Simulation summary

Crystal & System & Functional & Remark & Shear DW energy (FK model) [eV/nm] & Tensile domain wall energy (Frenkel-Kontorova model) [eV/nm] & Width of a tensile domain wall in the Frenkel–Kontorova model [nm] \\
\hline
antiparallel bilayer of Sb2Te3 sliding from AbCaB CbAcB to AbCaB AcBaC stacking & atomic planes listed from the bottom, A/B/C for anions and a/b/c for cations & optB86b-vdW & not checked against measurements; sensitive to the choice of valence shells & 0.931 & 1.532 & 5.04 \\